HfZrO₄ in #7, antimony on the hafnium site, polar orthorhombic phase, Hf and Zr in alternate (001) planes, charge 0, spin 1/2, about C1 symmetry, nucleus: O with 1 Hf at 2.06 Å and 2 Zr at 2.06 to 2.18 Å, 2.59 Å from the atom with the most spin; HSE06 (remark: this charge is never the stable one); isotropic hyperfine parameter a for ¹⁷O -32.6 MHz; uniaxial hyperfine constant b of the oxygen-17 nucleus (A∥ = a + 2b) -5.39 MHz; electric quadrupole interaction constant eQV_zz/h of O-17 -1.28 MHz; EFG asymmetry parameter η 0.43; site spin magnetisation (Voronoi-cell integration) 0.046 electrons; atomic s spin population ρs (PAW sphere) 0.004 electrons